Computed values

- Al2EuGaSi (I4mm, tetragonal): DFT (PBEsol) (remark: without LO-TO splitting) highest Γ-point phonon frequency 339 cm-1
- In2Nb5Ta (I4/mmm, tetragonal): LDA (VWN) near-Fermi-level density of states (DOS, window half-width ≈ 0.2 eV) 0.616 states/eV per atom